First-principles data

| Crystal | Case | Functional | Remark | Infrared intensity (per cell, summed over both in-plane directions) [km/mol] |
|---|---|---|---|---|
| low-cristobalite SiO₂(101) (single-silanol coverage: 4.9 nm⁻²) | band of the Si-O stretch of OH bonded to Si (mixed with the motion of the slab's own bonds; the higher in wavenumber of 2 such; 2 modes per cell) at the reacting site after the step O-H* + SiMe3(NC4H8) → O-SiMe2(NC4H8)* + CH4, 1.6 nm² cell | DFT (PBEsol) | not checked against measurements; the product may have lower forms; rough, from few k-points | 180 |